DFT results

baddeleyite-type hafnium(IV) oxide, Ca replacing Hf next to a vacant O site (CaHf–VO), charge state 0, at the O site coordinated by 3 Hf at 2.04–2.14 Å; r2SCAN (remark: such values missed their lab check); O 1s E<sub>B</sub>(defective) − E<sub>B</sub>(pristine) in the initial-state picture for an atom 2.2 Å from the defect centre: -0.21 eV; O 1s E<sub>B</sub>(defective) − E<sub>B</sub>(pristine) in the initial-state picture for an atom 2.3 Å from the defect centre: -0.67 eV; initial-state ΔE<sub>B</sub>(O 1s), defective minus perfect crystal, for a single atom 2.5 Å from the defect centre (lower signed value of 2 site types there): -0.46 eV; initial-state O 1s core-level binding energy shift relative to the pristine crystal for an atom 2.5 Å from the defect center (higher value of 2 inequivalent site types at that distance): -0.36 eV; O 1s E<sub>B</sub>(defective) − E<sub>B</sub>(pristine) in the initial-state picture for an atom 2.8 Å from the defect centre: 0.35 eV; O 1s E<sub>B</sub>(defective) − E<sub>B</sub>(pristine), initial state only, single atom, 3rd highest value of 3 kinds of site at 3.1 Å from the defect centre: 0.07 eV